crystal & space group & system & theory & nuclear quadrupole coupling constant of ¹¹B [MHz] & asymmetry parameter η & atomic spin population (Voronoi partitioning) [electrons] & l = 1 component of the spin population in the atom's PAW sphere [electrons] \\
\hline
quartz (silica) & P3221 & boron–vacancy defect pair (B_Si–V_O), charge 0, spin 1/2, about C1 symmetry, nucleus: B with 3 O at 1.36 to 1.37 Å, part of the defect, 3.6 Å from the atom with the most spin & DFT-HSE06 & 3.31 & 0.08 & 0.022 & -0.001 \\